When Cu6NiPt5 (Immm, No. 71) is calculated with PET-OMat-S (machine-learned potential), the enthalpy of formation is -0.1 eV per atom.

When a neutral Pd vacancy in Pd2AuZn6 (P-62m) (27-atom cell) is calculated with WC, the density of states within about 0.4 eV of the Fermi energy is 0.320 states/eV per atom.

We ran GGA-PBEsol on a neutral O vacancy (site 5 of 6) in SnTaNbO6 (Cm) (27-atom cell) and found that its calculated max. energy gap near EF is 1.337 eV and its calculated occupied-unoccupied gap is 1.337 eV.

When Al substituting for In in CuInBrI3 (P1) (1 in 5) is calculated with HSE (remark: doubtful: it includes the strain energy of another functional's geometry), the substitutional energy is -0.8 eV.

We ran GGA-PBEsol on a neutral vacancy on the rhodium sublattice (VRh) in IrRh (Pmmn, No. 59) (Ir-rich limit, 32-atom supercell) and found that its formation energy is 1.9 eV.

We ran HSE on a neutral W vacancy in V6WGe (Pm-3) (32-atom cell, from the pure elements) (remark: doubtful: it includes the strain energy of another functional's geometry) and found that its formation energy is 3.0 eV.

We ran PET-MAD-S 1.6+D3(BJ) (machine-learned potential) on InSe3Y (R3c, No. 161) and found that its cell volume per atom is 27 Å^3/atom.

We ran HSE on a thin film exposing the (11-20) face of Ga4N3P (≈8-Å-thick layer, indices in the ordered crystal's lattice basis) and found that its calculated bandgap is 1.3 eV.

We ran r²SCAN on Al5Ti6W (Cmmm, No. 65) and found that its cell volume per atom is 16 Å^3/atom.

We ran GGA-PBEsol on a (10-10)-oriented GeHfNi surface (P63mc, No. 186) (thickness t = 7.0 Å) and found that its density of states within about 0.2 eV of the Fermi energy is 0.743 states/eV per atom.

We ran PET-MAD-S 1.6 (machine-learned potential) on Mg3Pd2RuSn3 (P-62m, No. 189) and found that its bulk modulus K is 89 GPa.

When Zr4SeS7 (R3m) is calculated with HSE, the hole conductivity effective mass (directional harmonic mean) is 0.578 mₑ and the E_mix (ref. ZrS2 and ZrSe2, both Fd-3m) is 0.622 meV/atom.

We ran r²SCAN on antimony substituting for selenium (SbSe) (site 1 of 9) in Hf3SSe9Zr2 (P3m1, No. 156) (1/36 substitution) (remark: doubtful: it includes the strain energy of another functional's geometry) and found that its substitutional energy is 2.7 eV.

When NpP (Pm-3m) is calculated with GGA-PBEsol, the elastic modulus C44 is 20.46 GPa, the maximum spin magnetic moment on a single atom is 3.330 Bohr magnetons, the νH is 0.387, the polycrystalline longitudinal elastic wave velocity vl is 3.559 km/s, the aggregate shear-wave velocity VS is 1.527 km/s and the Debye temperature from elastic constants is 194.8 K. Experiment gives NpP (NaCl type, Fm-3m) an ordered moment of 1.8 μB (for Np, smaller of two moments in 3+3- structure).

We ran optB88-vdW on a neutral Cu vacancy in Pd7Cu (Fm-3m) (32-atom cell, Pd-rich) (remark: doubtful: it includes the strain energy of another functional's geometry) and found that its formation energy is 1.0 eV.

When copper substituting for zinc (CuZn) in MoZn6 (Fm-3m, No. 225) (1/24 substitution) is calculated with vdW-DF3-opt1, the density of states within about 0.4 eV of the Fermi energy is 0.706 states/eV per atom.